- 4H-SiC, native Si interstitial (Si_i), M_tot = 1 μ_B at q = +1, M_tot = 0 μ_B at q = 0: HISS (remark: a lower state was found; one charge is never the lowest (negative U); such values missed their lab check) spectral width of the emission at T = 0 K (e⁻ capture, initial q = +1) 0.41 eV, emission bandwidth at 0 K for hole capture by a center of charge 0 0.44 eV
- β-Si3N4 (space group P63/m), H–P complex (H_i–P_Si), M_tot = 1 μ_B at q = +1, M_tot = 0 μ_B at q = 0: DD-r2SCAN (remark: it has rearranged away from the named sites; one charge is never the lowest (negative U); such values missed their lab check) spectral width of the emission at T = 0 K (e⁻ capture, initial q = +1) 0.69 eV
- CuAu-I ordered InGaAs2 (space group P-4m2), In on As's site, net spin 1 μB at charge +1 and 0 μB at charge 0: HISS (remark: such values missed their lab check) spectral width of the emission at T = 0 K (e⁻ capture, initial q = +1) 0.12 eV
- hexagonal GaN, W dopant on a Ga site (WGa), M_tot = 1 μ_B at q = +2, M_tot = 2 μ_B at q = +1: DFT-r2SCAN (remark: such values missed their lab check) emission bandwidth at 0 K for hole capture by a center of charge +1 0.44 eV
- α-quartz SiO2 (space group P3221), Zn dopant on a Si site (ZnSi), M_tot = 2 μ_B at q = +2, M_tot = 1 μ_B at q = +1: DD-r2SCAN (remark: it has rearranged away from the named sites; the same atoms are lower as another defect; the spin is unsure; such values missed their lab check) spectral width of the emission at T = 0 K (e⁻ capture, initial q = +2) 0.63 eV
- baddeleyite-type HfO2, interstitial B atom (B_i), net magnetization 1 μB (q = +2), 0 μB (q = +1), metastable geometry for q = +1: DFT-HSE06 (remark: one charge is never the lowest (negative U); such values missed their lab check) spectral width of the emission at T = 0 K (e⁻ capture, initial q = +2) 0.53 eV
- diamond cubic Si (space group Fd-3m), substitutional vanadium impurity, M_tot = 1 μ_B at q = 0, M_tot = 2 μ_B at q = -1: DFT-r2SCAN (remark: the spin is unsure; such values missed their lab check) spectral width of the emission at T = 0 K (e⁻ capture, initial q = 0) 0.07 eV
- monoclinic ZrO2 (space group P21/c), Hg on Zr's site, net spin 1 μB at charge -1 and 0 μB at charge -2: HISS (remark: one charge is never the lowest (negative U); such values missed their lab check) spectral width of the emission at T = 0 K (e⁻ capture, initial q = -1) 0.54 eV
- β-Ga2O3, vacant Ga site (VGa), gallium site having 4 oxygen neighbours, mean distance 1.84 Å, excess of spin-up over spin-down worth 2 μB at charge -1 and 1 μB at charge -2, charge -2 relaxed to a metastable form: DD-r2SCAN (remark: one charge is never the lowest (negative U); the host also self-traps holes; such values missed their lab check) emission bandwidth at 0 K for hole capture by a center of charge -2 0.58 eV
- wurtzite AlN, Ru dopant on an Al site (RuAl), M_tot = 1 μ_B at q = +2, M_tot = 0 μ_B at q = +1: DD-r2SCAN (remark: such values missed their lab check) spectral width of the emission at T = 0 K (e⁻ capture, initial q = +2) 0.55 eV, emission bandwidth at 0 K for hole capture by a center of charge +1 0.52 eV
- monoclinic InGaZnO4 (space group P2/m), Fe dopant on a Ga site (FeGa), cation-ordered structure, total magnetic moment 4 μB for q = +1 and 5 μB for q = 0: DD-r2SCAN (remark: such values missed their lab check) spectral width of the emission at T = 0 K (e⁻ capture, initial q = +1) 0.61 eV
- zinc-blende SiGe (space group F-43m), interstitial C, an ordered alloy, net spin 1 μB at charge +1 and 0 μB at charge 0: HISS (remark: such values missed their lab check) spectral width of the emission at T = 0 K (e⁻ capture, initial q = +1) 0.15 eV, emission bandwidth at 0 K for hole capture by a center of charge 0 0.15 eV
- sapphire (Al2O3), Rh dopant on an Al site (RhAl), M_tot = 1 μ_B at q = -3, M_tot = 0 μ_B at q = -4: DFT-r2SCAN (remark: one charge is never the lowest (negative U); an unsure charge correction; such values missed their lab check) emission bandwidth at 0 K for hole capture by a center of charge -4 0.61 eV
- diamond-cubic Ge, substitutional Ag impurity (AgGe), M_tot = 1 μ_B at q = 0, M_tot = 2 μ_B at q = -1: HISS (remark: the spin is unsure; such values missed their lab check) spectral width of the emission at T = 0 K (e⁻ capture, initial q = 0) 0.05 eV, emission bandwidth at 0 K for hole capture by a center of charge -1 0.06 eV